With r²SCAN on HSE06 geometries, we obtain for Zr on the Hf site complexed with N in an interstitial position in monoclinic HfO2 (P21/c) (charge 0, spin 1/2, about C1 symmetry, nucleus: N with 1 O at 1.38 Å, 2 Hf at 2.18 to 2.21 Å and 1 Zr at 2.73 Å, part of the defect and with the most spin) (remark: this charge is never the stable one; in a test radical the isotropic part was over 25% off the all-electron value) an isotropic part of the nitrogen-14 hyperfine tensor of 45.3 MHz and an axial part b of the ¹⁴N hyperfine interaction (A∥ = a_iso + 2b) of 37.5 MHz.

Calculations on Ag on the Si site in beta-Si3N4 (P63/m) (charge +1, spin 2, about Cs symmetry, nucleus: N with 2 Si at 1.69 to 1.71 Å and 1 Ag at 2.02 Å, 3.35 Å from the atom with the most spin, mean of 2 alike) with r²SCAN on HSE06 geometries (remark: the ground state is unsure; in a test radical the isotropic part was over 25% off the all-electron value) yield an isotropic part of the nitrogen-14 hyperfine tensor of 8.49 MHz and an axial part b of the ¹⁴N hyperfine interaction (A∥ = a_iso + 2b) of 4.05 MHz.

Calculations on Zr on the Al site complexed with a N-site vacancy in 2H-AlN (charge 0, spin 1, about Cs symmetry, nucleus: N with 4 Al at 1.88 to 1.92 Å, 3.64 Å from the atom with the most spin, mean of 2 alike) with DD-PBE0 on HSE06 geometries yield an isotropic part of the nitrogen-14 hyperfine tensor of 8.22 MHz, an axial part b of the ¹⁴N hyperfine interaction (A∥ = a_iso + 2b) of 1.10 MHz, a ¹⁴N nuclear quadrupole coupling constant of 0.17 MHz and a Voronoi atomic spin population ρ of 0.047 electrons.

With r²SCAN on HSE06 geometries, we obtain for In on the Ga site complexed with F in an interstitial position in hexagonal GaN (charge 0, spin 1/2, about C1 symmetry, nucleus: N with 3 Ga at 1.90 to 1.99 Å and 1 F at 2.19 Å, with the most spin) (remark: this charge is never the stable one; in a test radical the isotropic part was over 25% off the all-electron value) an isotropic part of the nitrogen-14 hyperfine tensor of 60.0 MHz and an axial part b of the ¹⁴N hyperfine interaction (A∥ = a_iso + 2b) of 39.8 MHz.